First-principles data

## clean, distorted cubic TaN(100) surface, F atom (bonded to Si) of intact adsorbed SiF4, coverage 0.65 per nm²
r²SCAN+rVV10 results
remark: the thin slab distorts; the surface is metastable, as it has a lower form; partly dissociated, with a bond stretched by over 18%
bond length F-Si: 1.60 Å
height above the adsorbate-free surface's top heavy atom: 3.1 Å